r2SCAN meta-GGA gives a two-dimensional structure of ordered WS0.5Se1.5 (uniaxial strain of +3% in the sheet plane, transverse to the shortest primitive vector, no Poisson relaxation) an average nearest-neighbor distance ⟨d_NN⟩ of 2.481 angstrom, a height difference Δz between the highest and lowest atoms of 3.345 angstrom, a shortest S–neighbor distance in the first coordination shell of 2.420 angstrom and a longest S bond length in the first coordination shell of 2.431 angstrom.